Calculated properties

- Ti4InBiN2 (space group P-6m2): r2SCAN+SOC density of states N(E) averaged over approximately E_F ± 0.2 eV 0.636 states/eV per atom
- orthorhombic WV₂Si₆(001) surface (space group C222, orthorhombic), 6.4 Å film: r2SCAN density of states N(E) averaged over approximately E_F ± 0.2 eV 0.870 states/eV per atom
- tetragonal Pd₄HfMg₃ (space group P4/mmm, tetragonal): r2SCAN density of states N(E) averaged over approximately E_F ± 0.2 eV 0.462 states/eV per atom
- orthorhombic CuPd₂Ca₂ (space group Fdd2, orthorhombic): PBEsol density of states N(E) averaged over approximately E_F ± 0.2 eV 0.379 states/eV per atom, G_VRH 25.87 GPa, Young's modulus E in the Hill approximation 68.59 GPa, Poisson's ratio ν_H in the Hill approximation 0.326, polycrystalline longitudinal sound velocity 4.122 km s⁻¹, v_t (polycrystal) 2.096 km s⁻¹
- monoclinic Ga₂Co₄Ca₃ (space group C2/m, monoclinic): PBEsol density of states N(E) averaged over approximately E_F ± 0.2 eV 0.569 states/eV per atom, spin polarisation of the electronic states near the Fermi level -8.73 %, largest atomic spin magnetic moment 1.138 Bohr magnetons
- hexagonal PdCo₃(101̄0) surface (space group P6₃/mmc, hexagonal), 8.9 Å film: HSE06 density of states N(E) averaged over approximately E_F ± 0.2 eV 0.238 states/eV per atom, spin polarisation of the electronic states near the Fermi level -8.11 %
- cubic SnInSr₂(110) surface (space group Fm3̄m, cubic), 11.3 Å film: r2SCAN (remark: doubtful) density of states N(E) averaged over approximately E_F ± 0.2 eV 0.572 states/eV per atom
- tetragonal Zn₄Pt₅W(110) surface (space group P4/mmm, tetragonal), 3.9 Å film: PBEsol density of states N(E) averaged over approximately E_F ± 0.2 eV 0.638 states/eV per atom